formula, system, functional, result
gas-phase protolysis Pt(MeCp)(CH3)3 + HBr → Pt(MeCp)(CH3)2Br + CH4, -, ωB97X-D3(BJ), Pt-C distance (reacting bond in the first reactant) 2.05 Å; Pt-C Mayer bond order (reacting bond in the first reactant) 0.95; Hirshfeld charge on the Pt in the first reactant 0.49 e; H-Br distance (reacting bond in the second reactant) 1.42 Å; H-Br Mayer bond order (reacting bond in the second reactant) 0.99
reactant complex of the gas-phase protolysis Pt(MeCp)(CH3)(OH)2 + H2O → Pt(MeCp)(OH)3 + CH4, singlet state, ωB97X-D3(BJ), Pt-C distance (bond that the reaction breaks) 2.04 Å; Pt-C Mayer bond order (bond that the reaction breaks) 0.93; H-O distance (bond that the reaction breaks) 0.99 Å; H-O Mayer bond order (bond that the reaction breaks) 0.96; Pt-O distance (bond that the reaction forms) 3.64 Å; Pt-O Mayer bond order (bond that the reaction forms) 0.03